When Au on Zn's site in wurtzite ZnO in P63mc (charge +1, Au relaxed off the site, no free-carrier scattering, 1e20 defects/cm³, averaged over directions) is calculated with HSE06 (partly with r2SCAN force constants) + T-matrix and Boltzmann transport (remark: the same calculation in r2SCAN missed its lab check on dopants that give free carriers), the lattice thermal conductivity κL at room temperature in the mass-only approximation for defect scattering is 33.2 W/m·K.